Calculated properties

With r2SCAN+rVV10, we obtain for monoclinic Ga2SiS5 [P21] an E_f of -0.77 eV per atom.
With r²SCAN, we obtain for triclinic strontium gold sulfide (SrAu4S3) [P-1] an E_f of -0.69 eV per atom.
With r2SCANh, we obtain for monoclinic barium vanadium ruthenium hydride (BaVRuH6) [Cc] an E_f of -0.46 eV per atom.
Calculations on monoclinic lanthanum nickel indium oxide (La2NiInO6) [P21/m] with r2SCAN+U yield an E_f of -2.62 eV per atom.
With r²SCAN, we obtain for orthorhombic Nb4B3C2 [Cmcm] an E_f of -0.76 eV per atom.
With r2SCANh, we obtain for 2H-LiNbS2 [P63/mmc] an E_f of -1.54 eV per atom.
Calculations on ZnAl2SnO5 [I4mm] with r2SCAN+rVV10 yield an E_f of -2.24 eV per atom.
With HSE06, we obtain for monoclinic manganese oxide (Mn5O8) [C2/m] an E_f of -1.81 eV per atom.